BaZrCo2Zn8 (space group P-6m2, hexagonal) (FM ordering) was studied in DFT (PBE), where its a-axis lattice constant equals 5.213 angstrom, its c-axis lattice parameter equals 8.550 angstrom, its theoretical density equals 7.175 g/cc and its average nearest-neighbor distance ⟨d_NN⟩ equals 2.644 angstrom.
Within DFT (PBE), TbMn9Si4 (space group I4/mcm) is found to have an a-axis lattice constant of 7.823 angstrom and a c-axis lattice parameter of 11.62 angstrom.